Simulation summary

According to HSE06+D3(BJ), a V_O–N complex near the a-Al₂O₃/1L-MoS₂ interface (distance from interface 1 into the amorphous Al₂O₃: 1.5 Å) (remark: one site in one model; this method missed its lab check) has an E(0/-1) − Ev, 1L-MoS₂ of 1.92 eV.